DFT results

[SevenNet-0 (machine-learned potential)] monoclinic Sr₂ScBiO₆(010) in P2₁/c, #14, 8.7 Å thin film: surface energy = 0.95 J/m2
[PBEsol+D3(BJ)] orthorhombic In₃Al₃As₄Sb₂ in C222, #21, neutral Sb vacancy, supercell size: 24 atoms, reference: pure elements (remark: doubtful: it includes the strain energy of another functional's geometry): formation energy = 2.75 eV
[DFT (LDA)] ZrIr2 in Fd-3m (remark: doubtful: it includes the strain energy of another functional's geometry): formation energy = -0.66 eV/atom
[SevenNet-0 (machine-learned potential)] Ag8In in I4/mmm, (100) surface, 13.0 Å film: surface energy = 0.86 J/m2
[DFT-PBEsol] trigonal SrAg₂SeTe in P3m1, #156 (remark: without LO-TO splitting): highest zone-center phonon frequency = 152 cm-1
[DFT-PBEsol] BaCrS2 in P4/nmm, (100) surface, 4.5 Å film: surface energy = 0.60 J/m2
[PET-MAD-S 1.6 (machine-learned potential)] hexagonal La₂IrGe₃ in P6/mmm, #191, Hf on the La site (next to 12 Ge), substitution level 1/8: substitution energy = 2.38 eV
[PET-MAD-S 1.6 (machine-learned potential)] half-Heusler ZrRhSb: bulk modulus = 135 GPa
[r2SCAN+SOC] monoclinic Ag₃Al in C2/m, #12, Pb on the Al site, substitution level 1/8: density of states within about 0.4 eV of the Fermi level = 0.275 states/eV per atom
[DFT-HSE06] hexagonal Ba₅Bi₃ in P6₃/mcm, #193, K on the Ba site (14-fold site), substitution level 1/20 (remark: doubtful: it includes the strain energy of another functional's geometry): substitution energy = 0.54 eV
[DFT-r2SCAN] tetragonal Ca₄PbTe₅(100) in I4/mmm, #139, 6.7 Å thin film: ionization energy = 4.17 eV
[PET-OMAD-S (machine-learned potential)] rhombohedral Y₃C(112̄0) in R3̄m, #166, 7.1 Å thin film: surface energy = 1.03 J/m2